Computed values

Ca$_3$InP$_3$ in Pnma, at 600 K by r²SCAN → κ$_L$,a 0.94 W/(m K), κ$_L$ along b 1.7 W/(m K), κ$_{lat}$ (c axis) 1.0 W/(m K)
BaVO$_3$Cl in Pnma, at 600 K by r²SCAN → κ$_L$,a 0.90 W/(m K), κ$_L$ along b 2.7 W/(m K), κ$_{lat}$ (c axis) 0.68 W/(m K)
Sr$_4$BiNTe in I4mm, at 600 K by r2SCAN+rVV10 → κ$_L$,a 1.1 W/(m K), κ$_L$ along b 1.1 W/(m K), κ$_{lat}$ (c axis) 0.62 W/(m K)
La6NiGe2S14 in P3, at 300 K by r²SCAN → lattice thermal conductivity κ$_L$ 1.6 W/(m K), k$_L$ (no isotope scattering) 1.6 W/(m K), lattice thermal conductivity at a grain size of 100 nm 1.1 W/(m K), phononic thermal diffusivity 0.97 mm²/s, isochoric heat capacity Cv 1.62 MJ/(m³ K), heat-capacity-weighted anharmonic linewidth-to-frequency ratio in percent 2.4
Li$_4$Ca$_3$Si$_2$N$_6$ in C2/m, at 600 K by r²SCAN → κ$_L$,a 2.6 W/(m K), κ$_L$ along b 2.3 W/(m K), κ$_{lat}$ (c axis) 2.5 W/(m K)
GaMoO$_3$ in C2/c, at 600 K by r2SCAN+U → lattice thermal conductivity κ$_L$ 6.6 W/(m K), k$_L$ (no isotope scattering) 6.6 W/(m K), lattice thermal conductivity at a grain size of 100 nm 4.5 W/(m K), phononic thermal diffusivity 2.2 mm²/s, isochoric heat capacity Cv 2.93 MJ/(m³ K), heat-capacity-weighted anharmonic linewidth-to-frequency ratio in percent 2.5
BaYCuTe3 in Cmcm, at 300 K by r2SCAN+rVV10 → lattice thermal conductivity κ$_L$ 1.6 W/(m K), k$_L$ (no isotope scattering) 1.6 W/(m K), lattice thermal conductivity at a grain size of 100 nm 1.3 W/(m K), phononic thermal diffusivity 1.2 mm²/s, isochoric heat capacity Cv 1.31 MJ/(m³ K), heat-capacity-weighted anharmonic linewidth-to-frequency ratio in percent 2.6
YCoB2 in Pnma, at 600 K by r²SCAN → lattice thermal conductivity κ$_L$ 11 W/(m K), k$_L$ (no isotope scattering) 11 W/(m K), lattice thermal conductivity at a grain size of 100 nm 7.8 W/(m K), phononic thermal diffusivity 3.4 mm²/s, isochoric heat capacity Cv 3.30 MJ/(m³ K), heat-capacity-weighted anharmonic linewidth-to-frequency ratio in percent 1.6
γ-tellurium dioxide, at 300 K by r²SCAN → κ$_L$,a 2.9 W/(m K), κ$_L$ along b 2.4 W/(m K), κ$_{lat}$ (c axis) 2.4 W/(m K); vs measured: TeO2 (paratellurite, P41212): thermal conductivity = 3 W/(m K) (in the basal plane), thermal conductivity = 3 W/(m K) (single crystal)
Ca$_2$MgF$_6$ in P4$_2$/mnm, at 600 K by r²SCAN → lattice thermal conductivity κ$_L$ 2.8 W/(m K), k$_L$ (no isotope scattering) 2.8 W/(m K), lattice thermal conductivity at a grain size of 100 nm 2.6 W/(m K), phononic thermal diffusivity 0.99 mm²/s, isochoric heat capacity Cv 2.84 MJ/(m³ K), heat-capacity-weighted anharmonic linewidth-to-frequency ratio in percent 6.9
Cu$_3$TaTeS$_3$ in R3m, at 600 K by r²SCAN → lattice thermal conductivity κ$_L$ 2.0 W/(m K), k$_L$ (no isotope scattering) 2.0 W/(m K), lattice thermal conductivity at a grain size of 100 nm 1.4 W/(m K), phononic thermal diffusivity 1.1 mm²/s, isochoric heat capacity Cv 1.84 MJ/(m³ K), heat-capacity-weighted anharmonic linewidth-to-frequency ratio in percent 5.8
AgCd$_2$GaO$_4$ in I-42m, at 300 K by r²SCAN → lattice thermal conductivity κ$_L$ 1.2 W/(m K), k$_L$ (no isotope scattering) 1.2 W/(m K), lattice thermal conductivity at a grain size of 100 nm 1.1 W/(m K), phononic thermal diffusivity 0.53 mm²/s, isochoric heat capacity Cv 2.32 MJ/(m³ K), heat-capacity-weighted anharmonic linewidth-to-frequency ratio in percent 6.3